Simulation summary

rev-vdW-DF2 gives an ordered monolayer of the thiol C4H10S (R-SH → RS* + ½ H2, R = butyl) on bare CoSi2(111), ending in a Si-Co-Si trilayer (surface density 5.47 molecules per nm², 2 in each cell) (remark: this kind of calculation missed its lab check; such tilts were far too large) a mean chain tilt from the substrate normal of 2.5 °.
HSE06 ΔSCF on r2SCAN+rVV10 geometries gives a C atom (in C2H8NOSn; bonded to 3 H and N; one of 2 alike) of the adsorbed product of the step (O)2Sn(NMe2)2* + H2O → (O)2Sn(NMe2)(OH)* + HNMe2 (earlier: Sn(NMe2)4 binds at O-H and loses NMe2 as HNMe2, then the grafted group loses NMe2 as HNMe2 to another O-H) on hydroxylated rutile SnO2(110) with 4.7 terminal and 4.7 bridging OH per nm² (coverage = 0.78/nm2) (remark: its lab check passed, but had no case like this; one NMe2 had taken a further hydrogen beforehand, which the equation doesn't show; the product may have lower forms) a C 1s binding energy (referenced to the vacuum level of the adsorbate-free surface, calibrated to one measured line) of 291.37 eV.
HSE06-D3//r2SCAN+rVV10 gives WF6 adsorbed on hydroxylated tetragonal SrTiO3(001), SrO-ended, with 3.3 OH that bridge two Sr and 3.3 lattice OH per nm² (coverage 0.83 per nm², intact) (remark: not checked against measurements; the real surface's reconstruction is left out; the surface is metastable, as it has a lower form; a bond of the surface opens) an E_ads (negative for stable adsorption) of -3.45 eV.
optB86b-vdW predicts that a bilayer of GaSe-type Ga2SSe (Se-Ga-Ga-S from the bottom) on GaSe in AbbA CaaC stacking (sites labeled bottom to top, uppercase for anions and lowercase for cations, strained to the same lattice parameter) (remark: not checked against measurements) has a change in electrostatic potential from the bottom vacuum to the top vacuum of -240.3 mV, a rigid-layer shear mode frequency of 13.7 cm^-1 and a rigid-layer breathing mode frequency of 25.9 cm^-1.
G0W0@ωB97X-D3(BJ)//ωB97X-D3(BJ) gives gaseous In(allyl)3 (name: tris(allyl)indium) a binding energy of occupied level 1 counted down from the HOMO, degenerate levels counted once of 8.0 eV.
r²SCAN gives an unsupported (110) film with a thickness of 0.24 nm, made of ScAl (Pm-3m, #221) (1-atomic-layer slab) (remark: this method missed its lab check on elements' work functions; the relaxation wasn't fully converged; magnetic here, unlike the bulk, perhaps spuriously) a work function Φ of 4.23 eV.
optB88-vdW//rev-vdW-DF2 predicts that CoCl2* → CoCl* + Cl* on Co/Si-terminated CoSi(100) with 8.5 Cl per nm² already adsorbed (supercell area of 1.17 nm²) (remark: the same calculation in rev-vdW-DF2 missed its lab check on clean surfaces' barriers; the barrier may be too high, as the path starts above the reactants' lowest state; the surface itself rearranges; the layer rearranges into a higher form than its reference, and a lower one may exist; any barrier to entering the layer is left out; only an estimate, as no saddle converged) has an ETS relative to the gas-phase reactant of 0.31 eV.
rev-vdW-DF2 predicts that CHOH adsorbed on Mo(110) precovered with 10.7 CO per nm² (1.12 nm² cell) has a minimum adsorbate–surface C–Mo distance of 2.18 Å, a minimum adsorbate–surface O–Mo distance of 2.22 Å, a C-H bond length of the adsorbed species of 1.12 Å, a C-O bond length of the adsorbed species of 1.41 Å and an O-H bond length of the adsorbed species of 1.02 Å.
LAK on r2SCAN geometries gives Si3Ge (P-4m2) with Be on 2.08% of the Si sites (7.5×10²⁰ cm⁻³) (ordered alloy, periodic array of neutral dopants, site beside 2 Si and 2 Ge, at the undoped r2SCAN lattice, site symmetry mm2, no spin-orbit coupling) (remark: the same calculation in HSE06 missed its lab check; another form is close in energy, and other methods may prefer it) an optical effective mass along c of the undoped host in the rigid-band approximation at the same hole concentration of 0.390 m_0 and a rigid-band basal-plane (⊥ c) hole optical mass of the dopant-free host at the same carrier concentration of 0.388 m_0.
r²SCAN predicts that a Ga atom (bonded to 4 O; 2.91 Å from the defect) at an O vacancy holding one H (charge -1; as H on metal; the missing O was bonded to 3 Ga; nearest metals Ga at 1.9 Å, Ga at 2.2 Å, Ga at 2.5 Å, Ga at 2.5 Å and Ga at 2.9 Å) in amorphous In-Ga-O with In:Ga = 1:2 (remark: such values missed their lab check; a learned potential made the glass; metals trap two of the electrons, and in HSE06 such forms are almost never as stable as charge +1; includes a lasting rearrangement of the glass) has a C_Q (e²qQ/h) of ⁷¹Ga of -19.6 MHz and an EFG asymmetry parameter η of 0.83.
PBEsol gives planar-constrained hexagonal h-AlN with 12.5% of the cations replaced by Sr and 12.5% by Hf (fully relaxed, single Al36Sr6Hf6N48 SQS) (remark: not checked against measurements) a unit-cell parameter a of 3.521 Å and a unit-cell edge c of 4.281 Å.
optB88-vdW//rev-vdW-DF2 predicts that HI adsorbed on the (111) face of iridium with an existing adlayer of 1.9 EtCp/nm² (supercell area of 1.61 nm²) (remark: the same calculation in rev-vdW-DF2 missed its lab check on clean surfaces; an adsorbed state may be short-lived; the clean surface was searched harder than the layer; the clean surface's cell may differ in width; it binds differently on the clean surface) has a shift in adsorption energy vs. the clean surface (positive if weaker) of 0.16 eV.
rev-vdW-DF2 gives the reaction TiBr* → Ti* + Br* on Si/Ti-terminated C54-TiSi2(131) (axes a < b < c) (remark: this method missed its lab check) an activation energy (Ea) relative to the adsorbed reactant state of 0.75 eV.
binary-encounter-Bethe (BEB) theory on G0W0 levels//ωB97X-D3(BJ) gives gaseous TaCl3(NEtMe) (name: trichloro(ethylmethylamido)tantalum) (remark: not checked against measurements) a total ionization cross section at an incident electron energy of 50 eV of 25.3 Å², a total ionization cross section at an incident electron energy of 70 eV of 26.5 Å², a total ionization cross section at an incident electron energy of 100 eV of 25.5 Å², a total ionization cross section at an incident electron energy of 200 eV of 19.8 Å², a total ionization cross section at an incident electron energy of 500 eV of 11.5 Å² and a total ionization cross section at an incident electron energy of 1000 eV of 6.90 Å².
binary-encounter-Bethe (BEB) theory on G0W0 levels//ωB97X-D3(BJ) gives gaseous TaF4(OH) (name: tetrafluoro(hydroxo)tantalum) (remark: not checked against measurements) a total ionization cross section at an incident electron energy of 15 eV of 0.0811 Å², a total ionization cross section at an incident electron energy of 20 eV of 1.59 Å², a total ionization cross section at an incident electron energy of 30 eV of 4.74 Å², a total ionization cross section at an incident electron energy of 50 eV of 8.08 Å², a total ionization cross section at an incident electron energy of 70 eV of 9.56 Å² and a total ionization cross section at an incident electron energy of 100 eV of 10.3 Å².
HSE06 gives an Au substitutional on Si in zinc blende Si0.5Ge0.5 (chemically ordered alloy, total spin moment of 0 μ_B in the -1 charge state and 1 μ_B in the -2 charge state) (remark: the spin is unsure; the same atoms are lower as another defect; such values missed their lab check) an emission FWHM at 0 K for hole capture in charge state -2 of 0.09 eV.
HSEsol gives a Sc substitutional on Hf neighboring a F substitutional on O in ordered Hf0.5Zr0.5O2 (Pc, #7) (ordered alloy, lowest-energy configuration for each charge state) (remark: not checked against measurements) a relaxation volume for q = -1, EF at the VBM of 3.2 Å³ and a relaxation volume in charge state -1 with the Fermi level at the conduction band minimum of 0.9 Å³.
r2SCAN+rVV10//rev-vdW-DF2 predicts that the reaction SiF* → F* + Si* on Si-terminated tetragonal WSi2(112) precovered with 12.1 O per nm² (supercell area of 1.24 nm²) (remark: the same calculation in rev-vdW-DF2 missed its lab check on clean surfaces' barriers; the surface itself rearranges; the layer rearranges into a higher form than its reference, and a lower one may exist; may include a further rebuilding of the surface) has a reverse barrier referenced to the products adsorbed separately of 1.39 eV and a coverage-induced shift of the transition-state energy from its clean-surface value, both relative to the gas phase of -0.08 eV.
r2SCAN on HSE06 geometries predicts that a lattice vacancy neighboring a substitutional Bi impurity in c-elemental silicon (charge +1, spin 1, about Cs symmetry, nucleus: Si with 4 Si at 2.35 to 2.36 Å, 3.82 Å from the atom with the most spin, mean of 4 alike) (remark: the ground state is unsure) has a net spin within the atom's Voronoi cell of 0.031 electrons.
RPBE//r2SCAN+rVV10 predicts that the reaction Cr(acac)2* + F* + Hacac(g) → Cr(acac)3* + HF(g) at a top Cr atom (originally bonded to 5 F) on CrF3(01-12) surface at its five-coordinated site (1.27 nm² supercell) (remark: not checked against measurements; a state may be metastable; crowded by its periodic images; its electronic state is in doubt) has a reaction energy of the ligand's uptake of 1.28 eV.
r²SCAN gives a Pt substitutional on Al in sapphire (aluminum(III) oxide) (net spin moment: 2 μB for charge -1, 1 μB for charge -2) (remark: one charge is never the lowest (negative U); such barriers missed their lab check, and real ones can be far lower) a classical thermal barrier for electron capture from the 1D configuration-coordinate model, starting charge state -1 of 0.00 eV, a ΔEb for e⁻ capture (Marcus), initial charge state -1 of 0.01 eV and a Marcus activation energy for hole capture by the defect in charge state -2 of 1.27 eV.
ωB97X-D3(BJ) predicts that the reactant complex of the gas-phase ligand exchange MoH2(EtCp)2 + Zn(C2H5)2 → MoH(C2H5)(EtCp)2 + ZnH(C2H5) (singlet state) has a Zn-H bond distance (bond that forms during the reaction) of 2.07 Å and a Zn-H Mayer bond order (bond formed by the reaction) of 0.12.
HISS predicts that interstitial C near SiO2 on the (0001)/(000-1) faces of 4H-SiC, model 3 (3.6 Å into the 4H-SiC from interface 2, the C face, (000-1), of 4H-SiC against SiO2, bonded to 1 C + 3 Si at charge +2, bonded to 1 C + 3 Si at charge -2, Fermi level at the VBM of 4H-SiC, against graphite) (remark: one site in one model; not checked against measurements) has a formation energy for a defect charge of +2 of 3.34 eV, a formation energy for a defect charge of +1 of 4.32 eV and a formation energy for a defect charge of 0 of 6.15 eV.
r2SCAN ΔSCF gives a Zn atom (neighbours O at 1.90, 1.90 and 1.91 Å; nearest metal Zn at 2.74 Å; 2.08 Å from the defect) at an O vacancy (charge +2; the missing O was bonded to 4 Zn; nearest metals Zn at 2.0 Å, Zn at 2.1 Å, Zn at 2.3 Å, Zn at 2.5 Å and Zn at 3.3 Å) in amorphous In-Zn-O with In:Zn = 1:5 (remark: not checked against measurements; a learned potential made the glass; includes a lasting rearrangement of the glass; without the cell's charged background, about 0.2 eV higher per unit of positive charge) a XPS chemical shift ΔEb of the Zn 2p level relative to its mean in the defect-free film of 0.94 eV.
r²SCAN gives the 18 O atoms (those within 4 Å of the defect) at an O vacancy with one H 2.3 Å away (charge -1; as H on metal; the missing O was bonded to 2 In and 2 Zn; the metals nearest to the vacant site are Zn at 1.6 Å, In at 1.8 Å, Zn at 1.9 Å, In at 2.3 Å and Ga at 3.4 Å) in amorphous InGaZnO4 (cooled at 270 K/ps) (remark: not checked against measurements; a learned potential made the glass; it may ionize in a larger cell; metals trap two of the electrons, and in HSE06 such forms are almost never as stable as charge +1; without the cell's charged background, about 0.2 eV higher per unit of positive charge) a mean initial-state ΔEB(O 1s) relative to the same atoms with no defect of -0.14 eV.
PBEsol on r2SCAN geometries predicts that In on Ru's site in RuSi (Pm-3m) (remark: not checked against measurements; may not be converged with the cell's size) has an In impurity formation energy, referenced to bulk In and bulk Ru of 5.23 eV.
harmonic transition-state theory on rev-vdW-DF2 predicts that the surface reaction H2O* → OH* + H* over PtSi(011), Si-terminated, axes b < a < c, with a preadsorbed O density of 7.6 per nm² (supercell area of 1.58 nm²) (remark: this method missed its lab check on clean surfaces' barriers; the layer has a lower arrangement that the search missed; the surface itself rearranges; counts from the reactant's rearranged layer; may include a further rebuilding of the surface; any barrier to entering the layer is left out; may be too fast, as any rise to the separated fragments isn't counted) has a log10(sr) at 300 °C, with sr the reactive sticking coefficient without blocking by the layer of -0.2.
HSE06 ΔSCF on r2SCAN+rVV10 geometries predicts that an Al atom (bonded to 2 C, and to N of the surface) of intact adsorbed AlEt3 on bare AlN (10-10) substrate (coverage = 1.08/nm2) (remark: its lab check passed, but had no case like this; partly dissociated, with a bond stretched by over 18%; at best metastable, as a reacted form is lower) has an Al 2p3/2 relative binding energy (substrate line set to zero) of 0.69 eV.
r2SCAN+rVV10 gives a loss peak (mostly the O-H stretch of OH bonded to Hf and Si) in the infrared difference spectrum (after less before, reacting groups only, field normal to the surface, 20 cm-1 line width) of the step O-HfCl2(OH)* + H2O → O-HfCl(OH)2* + HCl (earlier: HfCl4 binds at O-H and loses Cl as HCl, then H2O replaces the grafted group's Cl with OH, releasing HCl) on SiO2(101) (α-cristobalite, 4.9 single silanols/nm²) (1.6 nm² surface cell) (remark: such values missed their lab check in r2SCAN+rVV10; the product may have lower forms) a harmonic frequency of 3696 cm^-1.
r2SCAN molecular dynamics gives a recoil event initiated on the tungsten sublattice of WS2 (tungsten(IV) sulfide) (2H polytype, 6-fold S-coordinated, 150-atom supercell at 0 K, r2SCAN+rVV10 lattice constants, recoil along [-0.32 1 -0.68 -0.47], 16° from the nearest bond direction, impact parameter 0.7 Å to the S atom 2.3 Å ahead, single trajectory at a 18.8 eV recoil) a PKA kinetic energy at t = 10.43 fs of 15.73 eV, a PKA kinetic energy at t = 13.2 fs of 14.00 eV, a PKA kinetic energy at t = 19.3 fs of 10.02 eV, a PKA kinetic energy at t = 28.46 fs of 6.52 eV, a PKA kinetic energy at t = 42.08 fs of 5.16 eV and a PKA kinetic energy at t = 62.05 fs of 5.20 eV.
G0W0@r2SCAN + r2SCAN+rVV10 relaxation energies predicts that an interstitial N atom in stibnite diantimony trisulfide (remark: a lower state may be missing; a charge may not be stable; not converged with the cell's size; not checked against measurements) has a (+4/+3) CTL above the VBM of 0.38 eV.
r²SCAN predicts that Ag substituted at the Ti position in non-crystalline TiB2 (unweighted average over sites) (remark: not checked against measurements; a learned potential made the glass; sites were chosen for an easy hop of the host's atom) has a hopping barrier to a neighbouring vacant Ti site of 0.71 eV.